Computed values

Formula & Space group & Theory & Remark & Result \\
\hline
CdHg5S6 & Pm & revPBE & - & computed gap between filled and empty levels 0.000 eV \\
ordered PbS0.5Se0.25Te0.25 & C2/m & revTPSS & doubtful & hole mass (harmonic mean over directions) 0.134 m_e \\